Simulation summary

We ran PBEsol on AuRbTe (11-20) (P63/mmc, #194) (film thickness 4.7 Å) and found that its specific surface energy is 0.20 J m-2. We ran WC on AuS4V2 (1 0 0) (Imm2, #44) (film thickness 7.8 Å) (remark: doubtful: it includes the strain energy of another functional's geometry) and found that its specific surface energy is 1.19 J m-2. When In2Te (0 1 0) (C2/m, #12) (film thickness 10.9 Å) is calculated with optB88-vdW (remark: doubtful: it includes the strain energy of another functional's geometry), the specific surface energy is 0.36 J m-2. When Br6Tl2Zr (1 1 0) (C2/m, #12) (film thickness 11.9 Å) is calculated with HSE06 (remark: doubtful: the cells may differ in a second way, such as a distortion that only some of them made, so their differences needn't come from the stated change), the specific surface energy is 0.01 J m-2. We ran SevenNet-l3i5 (machine-learned potential) on Ba2MgO6Se (1 1 0) (Fm-3m, #225) (film thickness 5.6 Å) and found that its specific surface energy is 0.96 J m-2. When AsIn2Sb (1 1 0) (I-42d, #122) (film thickness 8.9 Å) is calculated with PBEsol, the specific surface energy is 0.48 J m-2. When Ag4CuLa5 (1 1 0) (P4/mmm, #123) (film thickness 10.4 Å) is calculated with r2SCAN, the specific surface energy is 0.80 J m-2. When NbNi3 (0001) (P63/mmc, #194) (film thickness 6.4 Å) is calculated with PBEsol, the specific surface energy is 2.40 J m-2.